Simulation summary

- lead bismuth niobium selenide Pb₆Bi₃Nb₅Se₁₉ (Amm2, No. 38): r2SCAN+rVV10 density 7.69 g/cm³, energy relative to competing phases -4 meV per atom, cohesive energy of the solid 4.15 eV atom⁻¹, DOS at the Fermi level 0.26 per eV per atom